{"compound": "(0001) ilmenite TiNiO3 surface", "space_group": "R-3", "system": "9.0-Å-thick slab", "method": "DFT-PBEsol", "remark": "not the ground state", "electron affinity [eV]": 6.41}
{"compound": "VNa3O4", "space_group": "I-42m", "system": "vanadium-site molybdenum, substitution level 1/4", "method": "DFT-PBE", "remark": "doubtful: it includes the strain energy of another functional's geometry", "energy of substitution [eV]": 2.57}
{"compound": "ZnCd6S7", "space_group": "P1", "system": "neutral sulfur vacancy (site 6 of 7), 28 atoms per supercell", "method": "PBE0@PBE", "theoretical widest DOS gap near the Fermi level EF [eV]": 3.184, "theoretical ε(lowest unoccupied) − ε(highest occupied) [eV]": 3.184}
{"compound": "ZnSn3O4", "space_group": "Amm2", "system": "sheet, 2-layer-thick film", "method": "PBE+D3(BJ)", "remark": "doubtful", "electron affinity [eV]": 3.46}